Computed values

Compound & Method & Remark & Maximum zone-center phonon frequency (no LO-TO splitting) [cm⁻¹] \\
\hline
α-FeSi2 & r2SCAN meta-GGA & without LO-TO splitting & 559 \\